Formula & Space group & Functional & Result \\
\hline
Cs2TlAsBr6 & Fm-3m & r2SCAN + spin-orbit coupling & valence spin splitting 0.00 meV; valence spin splitting coefficient α 0.00 eV Å; conduction split off energy 0.62 eV; conduction spin splitting 0.00 meV; conduction spin splitting coefficient α 0.00 eV Å \\
monoclinic Ba2TeO5 & C2 & r2SCAN + spin-orbit coupling & valence spin splitting 19 meV; conduction spin splitting 0.00 meV \\
monoclinic PbBF4Br & C2/m & r2SCAN + spin-orbit coupling & valence spin splitting 0.00 meV; valence spin splitting coefficient α 0.00 eV Å; conduction spin splitting 0.00 meV; conduction spin splitting coefficient α 0.00 eV Å \\
monoclinic YSr2CsBr8 & P2/m & r2SCAN + spin-orbit coupling & valence spin splitting 0.00 meV; valence spin splitting coefficient α 0.00 eV Å; conduction spin splitting 0.00 meV; conduction spin splitting coefficient α 0.00 eV Å \\
orthorhombic Ca4N2Se & Cmcm & r2SCAN + spin-orbit coupling & valence spin splitting 0.00 meV; valence spin splitting coefficient α 0.00 eV Å; conduction spin splitting 0.00 meV; conduction spin splitting coefficient α 0.00 eV Å \\
monoclinic HgRbCl2F & P2_1/m & r2SCAN + spin-orbit coupling & valence spin splitting 0.00 meV; valence spin splitting coefficient α 0.00 eV Å; conduction spin splitting 0.00 meV; conduction spin splitting coefficient α 0.00 eV Å \\
trigonal PdLi2Br6 & P-31m & r2SCAN + spin-orbit coupling & valence spin splitting 0.00 meV; valence spin splitting coefficient α 0.00 eV Å; conduction spin splitting 0.00 meV; conduction spin splitting coefficient α 0.00 eV Å \\
SiCH2Cl3 & P21/c & r2SCAN + spin-orbit coupling & valence spin splitting 0.00 meV; valence spin splitting coefficient α 0.00 eV Å; conduction spin splitting 0.00 meV; conduction spin splitting coefficient α 0.00 eV Å \\
monoclinic Mo4ZrMgK2O16 & C2/m & r2SCAN + spin-orbit coupling & valence spin splitting 0.00 meV; valence spin splitting coefficient α 0.00 eV Å; conduction spin splitting 0.00 meV; conduction spin splitting coefficient α 0.00 eV Å \\
monoclinic UBaNaN3 & C2/c & r2SCAN + spin-orbit coupling & valence spin splitting 0.00 meV; valence spin splitting coefficient α 0.00 eV Å; conduction spin splitting 0.00 meV; conduction spin splitting coefficient α 0.00 eV Å \\
monoclinic C2H3KN4O4 & P2_1/c & r2SCAN + spin-orbit coupling & valence spin splitting 0.00 meV; valence spin splitting coefficient α 0.00 eV Å; conduction spin splitting 0.00 meV; conduction spin splitting coefficient α 0.00 eV Å \\
trigonal ScCdLiCl6 & P-31c & r2SCAN + spin-orbit coupling & valence spin splitting 0.00 meV; valence spin splitting coefficient α 0.00 eV Å; conduction spin splitting 0.00 meV; conduction spin splitting coefficient α 0.00 eV Å \\